{"formula": "hafnium oxide", "sg": "Pca21", "case": "H-La pair (H_i–La_Hf), charge -2, C1 symmetry, local vibrational mode: the highest of 3", "xc": "PBEsol at r2SCAN's lattice", "harmonic vibrational frequency [cm^-1]": 1429}
{"formula": "slab model of the tetragonal ZrO2 (101) surface (P42/nmc, free-standing, 6 cation layers)", "case": "indices on the 3.6×3.6×5.2 Å cell, (1×2) cell, no passivation, 2 Al_Zr and 1 V_O per 91 Å² supercell, dopants directly beneath the surface cation layer", "xc": "one-shot HSE06 on r2SCAN+rVV10 orbitals and geometries", "remark": "not checked against measurements; includes a move of the O vacancy to the surface", "E_sol (α-Al2O3 and m-ZrO2 references) [eV per Al]": 0.375}
{"formula": "Fe + Y system (two neutral atoms in free space)", "case": "lowest-energy electronic solution found, head-on encounter, energy as ECM", "xc": "scalar-relativistic CCSD(T)", "remark": "not checked against measurements; a point of its curve is missing; less sure, as one determinant describes the pair poorly", "r_min(E = 1 eV) [Å]": 1.647, "r_min(E = 3 eV) [Å]": 1.562}
{"formula": "reaction Ni(tmeda)Cl2* → NiCl2* + tmeda* on Ni/Si-terminated NiSi(010) (axes b < a < c)", "case": "tmeda: tetramethylethylenediamine", "xc": "rev-vdW-DF2", "remark": "this method puts whole depositions too far uphill", "reaction energy for separately adsorbed reactants and products [eV]": -0.34}
{"formula": "disilicon dinitride oxide", "sg": "Cmc21", "case": "P-Al pair (P_Si–Al_Si), charge +1, spin 1/2, about C1 symmetry, nucleus: N with 2 Si at 1.76 to 1.77 Å and 1 Al at 1.92 Å, with the most spin", "xc": "HSE", "¹⁴N HFC principal value Aii (lowest in magnitude) [MHz]": -11.8, "¹⁴N principal hyperfine coupling constant (middle by magnitude) [MHz]": -11.9, "largest-magnitude principal value of the ¹⁴N hyperfine tensor [MHz]": 97.2, "core-polarization contribution to the ¹⁴N isotropic hyperfine coupling constant [MHz]": -36.0}
{"formula": "zinc blende indium phosphide", "sg": "F-43m", "case": "H-H pair (H_i–H_i), charge 0, D2d symmetry, local vibrational mode: the 2nd highest of 3, mainly a rattling of the whole H2 molecule, 2-fold degenerate", "xc": "r²SCAN", "change in harmonic vibrational wavenumber upon substituting deuterium for both hydrogen atoms in the defect [cm^-1]": -199.5, "harmonic isotopic frequency ratio ω_H/ωD (D substituted at both H sites of the defect)": 1.403}
{"formula": "pre-fluorinated wurtzite ZnO(10-10) (rearranged, F-bearing) that has lost 1.5 O/nm² and gained 2 F in place of each lost atom", "case": "surface unit cell of 1.34 nm²", "xc": "RPBE//r2SCAN+rVV10", "remark": "a rebuilt layer, which a real surface needn't reach", "change in vacuum level on surface modification, aligned to the potential in the slab interior [eV]": 0.18}
{"formula": "Al3 Ni2", "sg": "P-3m1", "case": "Ru diffusion via vacancies, substitutional on the Al site, paired with V_Al", "xc": "RPBE on r2SCAN geometries", "m_Ru at the TS [Bohr magnetons]": 0}
{"formula": "rhombohedral lanthanum aluminate", "case": "Ga_i diffusion, path: the lowest for long-range travel, charge +1", "xc": "GGA-PBEsol", "remark": "not checked against measurements", "migration energy ΔEm [eV]": 1.08}
{"formula": "amorphous phase of ZrSiO4", "case": "one Ar atom, lowest-energy site in one cell, centered 1.95 Å from the nearest atom of the pristine glass, shortest contact Ar–O 2.77 Å", "xc": "rev-vdW-DF2 on r2SCAN+rVV10 geometries", "remark": "not checked against measurements; a learned potential made the glass; bonds of the glass change", "E_sol (vs. free gas, < 0 if bound) [eV]": 0.41}
{"formula": "a-SiOₓ (x = 1.75, Si40O70 model)", "case": "one N2 molecule, lowest-energy interstitial site of one cell, centre 3.4 Å from the nearest pristine host atom, shortest contact with the host N···O 3.31 Å, static configuration", "xc": "r2SCAN+rVV10", "remark": "the glass is a bond-switching model", "ω_harm of the guest (highest mode, fixed host) [cm^-1]": 2490, "2nd largest harmonic wavenumber of the guest species with the host immobilized [cm^-1]": 80, "3rd highest harmonic vibrational wavenumber of the guest in the rigid glass [cm^-1]": 50, "ω_harm of the guest (4th highest mode, fixed host) [cm^-1]": 40}
{"formula": "low-cristobalite SiO2(101) (single-silanol coverage: 4.9 nm⁻²)", "case": "band of the C-H stretch of CH bonded to two C and Mg (5 modes per cell) at the reacting site after the step O-SiMe3* + MgCp2 → O-Mg(C5H5)* + Si(C5H5)Me3 (earlier: SiMe3(NMe2) binds at O-H and loses NMe2 as HNMe2), 1.6 nm² supercell", "xc": "rev-vdW-DF2", "remark": "not checked against measurements; the product may have lower forms", "IR intensity per cell with the field normal to the surface [km/mol]": 1.1}
{"formula": "BAs (F-43m) with a substitutional oxygen concentration of 2.3×10²¹ cm⁻³ (6.25% of the arsenic sublattice)", "case": "neutral dopant superlattice, r2SCAN cell parameters of the undoped host, mm2 (C2v) symmetry at the dopant, SOC excluded", "xc": "HSE06 on r2SCAN geometries", "remark": "not checked against measurements; one dopant per cell can't show mixed charge states", "number of free carriers each dopant contributes to the host bands": 0.00}
{"formula": "(0001) surface of β-Si3N4 bearing 6.0 NH2 and 6.0 NH per square nanometer", "case": "band of the N-H stretch of hydrogen-bonded NH2 bonded to Si (one mode per cell) at the reacting site after the step N-HfCl2(NH2)* + NH3 → N-HfCl(NH2)2* + HCl (earlier: HfCl4 binds at N-H and loses Cl as HCl, then NH3 replaces the grafted group's Cl with NH2, releasing HCl), 1.5 nm² supercell", "xc": "r2SCAN+rVV10", "remark": "not checked against measurements; the product may have lower forms", "IR intensity per cell with the field normal to the surface [km/mol]": 28}
{"formula": "reaction Mo((CH3)3CN)2(N(CH3)2)2* → Mo((CH3)3CN)2(CH3NCH2)(N(CH3)2)* + H* on Mo(321) precovered with 3.0 N(CH3)2 per nm²", "case": "1.67 nm² surface supercell", "xc": "rev-vdW-DF2", "remark": "this method missed its lab check on clean surfaces' barriers; any barrier to entering the layer is left out; further bonds break past the saddle", "transition-state level on the energy profile, with the gas-phase reactant as zero [eV]": 0.43}
{"formula": "amorphous Ga-Zn oxide (Ga:Zn = 2:1)", "case": "O atom (neighbours Ga at 1.86 Å (which has 4 O), Ga at 1.89 Å (4 O), Ga at 1.95 Å (3 O); 3.18 Å from the defect) at an O vacancy (charge 0; the missing O was bonded to 2 Ga and 1 Zn; nearest metals Zn at 1.6 Å, Ga at 1.7 Å, Ga at 2.4 Å, Ga at 3.1 Å and Ga at 3.2 Å), 1 eV broadening, energy scale calibrated to ZnO's measured peak", "xc": "LAK with a full core hole on r2SCAN geometries", "remark": "not checked against measurements; a learned potential made the glass", "O K-edge XANES peak height (absolute cross section, peak 1 of 2) [Mb]": 1.19, "absolute height of the 2nd of 2 peaks in the oxygen K-edge absorption spectrum [Mb]": 0.35}